Calculated properties

| crystal | space group | theory | result |
|---|---|---|---|
| Ag₃SrBa₂ | P4/mmm | r2SCAN | average interband ε₂ between 800 and 2500 nm 7.0 |
| UHgTl₂Cl₆ | P1 | r2SCAN+U | atomic volume 38 Å³/atom |
| ordered FeTe₁.₅Se₀.₅ | Pm | r2SCAN | atomic volume 24 Å³/atom |
| Ga₂CoSe₄ | P3̄m1 | r2SCAN+rVV10 | product of resistivity and electron mean free path along the least favourable axis 869 ×10⁻¹⁶ Ω m²; spin polarization of the current 100 % |
| Zn₄AuAgLa₂ | Amm2 | r2SCAN | imaginary part of the interband dielectric function at 0.5 eV 84; imaginary part of the interband dielectric function at 0.75 eV 57; imaginary part of the interband dielectric function at 1 eV 40; imaginary part of the interband dielectric function at 1.25 eV 26; imaginary part of the interband dielectric function at 1.5 eV 20; imaginary part of the interband dielectric function at 2 eV 23 |
| Ir₄Mg₈Ca | I4/mmm | r2SCAN | spectral extent of optical hyperbolicity 0.00 eV; average interband ε₂ between 800 and 2500 nm 30 |
| TiMnCaSrO₆ | P2₁ | r2SCAN+U | electron effective mass m* 0.56 m₀ |
| CsCdZnF6 | Imma | r2SCAN | NN Zn–F separation 1.93 Å; NN Cd–F separation 2.17 Å; NN Cs–F separation 3.15 Å |
| MgPdPt2B | P4/mmm | r2SCAN | imaginary part of the interband dielectric function at 0.5 eV 36; imaginary part of the interband dielectric function at 0.75 eV 21; imaginary part of the interband dielectric function at 1 eV 16; imaginary part of the interband dielectric function at 1.25 eV 17; imaginary part of the interband dielectric function at 1.5 eV 23; imaginary part of the interband dielectric function at 2 eV 27 |
| MnAg₆GeS₈ | F4̄3m | r2SCAN | average Ag Bader charge 0.49 e; average Mn Bader charge 1.22 e; average Ge Bader charge 1.43 e; average S Bader charge -0.70 e |
| AgPd₂ | C2/m | r2SCAN | real part of the dielectric function at 633 nm -6.7; ε2 at 633 nm 18 |
| ZrHfSi | P6̄2m | r2SCAN | ωp 2.85 eV; vF,rms 3.94 ×10⁵ m/s; ρλ 24.5 ×10⁻¹⁶ Ω m²; ωp,min 1.78 eV; largest intraband plasma frequency 4.24 eV; product of resistivity and electron mean free path along the most favourable axis 10.9 ×10⁻¹⁶ Ω m² |
| ZnZr₃N | Cmcm | r2SCAN | shear modulus μ 84.0 GPa; modulus of elasticity 210 GPa; Poisson ratio (ν) 0.25; calculated density 6.85 g/cm3; bulk modulus B 141 GPa; elastic anisotropy index Aᵁ 0.16 |
| Sr3Ca4Sn3N2 | Cmmm | r2SCAN | atomic volume 26 Å³/atom |
| ordered Ba₀.₅Sr₀.₅S | P4/nmm | r2SCAN with spin–orbit coupling | valence-band spin-splitting energy 0.00 meV; α (VB spin splitting) 0.00 eV Å; conduction-band spin splitting 0.00 meV; spin-splitting strength α in the conduction band 0.00 eV Å |
| Ga₄Ti₂Dy | I4/mmm | r2SCAN | orbital-resolved DOS at EF for Dy 5d (eV⁻¹ per Dy atom) 0.45; orbital-resolved DOS at EF for Ti 3d (eV⁻¹ per Ti atom) 1.07; orbital-resolved DOS at EF for Ga 4s (eV⁻¹ per Ga atom) 0.018; orbital-resolved DOS at EF for Ga 4p (eV⁻¹ per Ga atom) 0.19 |
| Mg₂La₂Sb₂N | I4/mmm | r2SCAN | shear modulus μ 40.6 GPa; modulus of elasticity 100 GPa; Poisson ratio (ν) 0.24; calculated density 5.73 g/cm3; bulk modulus B 63.2 GPa; elastic anisotropy index Aᵁ 1.3 |
| AgPt2Se4 | P2/m | r2SCAN shifted to the HSE06 gap | real part of the refractive index at 589 nm with the electric field 54° off the a axis 4.34; RI at 589 nm (26° from the c axis) 4.99; refractive index at 589 nm for light polarized along b 4.54 |
| C₈H₈Br₂N₂OSTe | P1̄ | r2SCAN+rVV10 | hole effective mass at 10° from the b axis 0.58 m₀; hole mass 10° off the a-axis 2.2 m₀ |
| K2USnSe4 | P2/m | r2SCAN+rVV10 | size of the spin moment per uranium atom with spin-orbit interaction included 1.90 μ_B |
| Pt₂MnSc | Pmmm | r2SCAN | NN Mn–Pt separation 2.75 Å; NN Sc–Pt separation 2.81 Å |
| PdCs₃H₅ | P4/mbm | r2SCAN | energy above the convex hull 0.0 meV per atom; cohesive energy (E_coh) 2.31 eV atom⁻¹; calculated density 4.05 g/cm3 |
| La2MnCuAs2O2 | P-4m2 | r2SCAN with spin–orbit coupling | MCA constant -0.15 MJ/m³; E_MAE -0.14 meV per magnetic atom; total spin magnetisation (μ₀M_spin) 0.31 T |
| ZnFeO₄B | Pmc2₁ | r2SCAN+U | single-crystal elastic constant C11 229 GPa; single-crystal elastic constant C12 117 GPa; single-crystal elastic constant C13 100 GPa; single-crystal elastic constant C22 343 GPa; single-crystal elastic constant C23 132 GPa; single-crystal elastic constant C33 299 GPa |